Calculated properties

We ran PBE on GaZnHgSb2 (P2/m, no. 10) (at the lattice parameters of HgZnGaBi2) and found that its DOS within ~0.2 eV of EF is 0.470 states/eV per atom.
We ran LDA+SOC on B2 CdAu (biaxially strained by +2.4% in the (001) plane, cell otherwise fixed) and found that its DOS within ~0.2 eV of EF is 0.250 states/eV per atom and its Fermi-surface average of vF is 14.63 10⁵ m/s.
We ran rSCAN on rock-salt TaC and found that its DOS within ~0.2 eV of EF is 0.302 states/eV per atom and its Fermi-surface average of vF is 10.02 10⁵ m/s.
We ran PBE on L12 NiFe3 and found that its DOS within ~0.2 eV of EF is 1.108 states/eV per atom, its spin polarization ratio near the Fermi energy is -73.51 % and its largest local magnetic moment (spin contribution) is 2.621 Bohr magnetons.
We ran PBE on Mo2NbTi (Imm2, no. 44) and found that its DOS within ~0.2 eV of EF is 0.869 states/eV per atom and its Fermi-surface average of vF is 4.164 10⁵ m/s.
We ran optB88-vdW on TaBaO3 (Pm-3m, no. 221) and found that its DOS within ~0.2 eV of EF is 0.246 states/eV per atom.
When Cs2TlNiF6 (Fm-3m) (at 15 GPa) is calculated with LDA, the DOS within ~0.2 eV of EF is 0.139 states/eV per atom, the spin polarization ratio near the Fermi energy is 96.50 % and the largest local magnetic moment (spin contribution) is 0.987 Bohr magnetons.
We ran PBEsol on PbZnPdRu (P4mm, no. 99) (biaxial ε∥ = +0.8%, (001) plane) and found that its DOS within ~0.2 eV of EF is 0.438 states/eV per atom, its Fermi-surface average of vF is 4.732 10⁵ m/s, its strain energy per atom is 1.392 meV per atom and its ⟨σ∥⟩ (tension positive) is 1.676 GPa.